1. rhombohedral CsTbS$_{2}$(11$\bar{2}$0) in No. 166, 4.1 Å film: PBEsol CBM depth below vacuum 3.53 eV
2. tetragonal Hf$_{2}$CN(110) in No. 129, 11.4 Å film: HSE06 work function 2.65 eV
3. LaRh4Ge2 in P42/mnm, neutral La vacancy, 28-atom cell, from the pure elements: PBEsol formation energy E$_{f}$ 3.97 eV
4. tetragonal La$_{5}$GaTe$_{8}$ in No. 82, Ca-for-La substitution (site 2 of 2), 1 in 10: r²SCAN length of lattice vector a 9.687 Å, unit cell dimension c 9.781 Å, mean dopant-site bond length (CN = 8) 3.393 Å, relative variation of the volume per atom -0.144 %